{"compound": "reactant complex of the gas-phase ligand exchange Cu(iPr-amd) + SiH2Cl2 → CuH + SiHCl2N(C(CH3)(NCH(CH3)2))(CH(CH3)2)", "system": "singlet; iPr-amd: N,N'-diisopropylacetamidinate", "method": "ωB97X-D3(BJ)", "Cu–N distance (bond broken in the reaction) [Å]": 1.91, "Mayer bond index of the Cu-N bond that the reaction cleaves": 0.59, "Si–H distance (bond broken in the reaction) [Å]": 1.48, "Mayer bond index of the Si-H bond that the reaction cleaves": 0.93, "d(Cu–H) for the bond formed by the reaction [Å]": 2.59, "Cu-H Mayer bond order (bond formed by the reaction)": 0.03}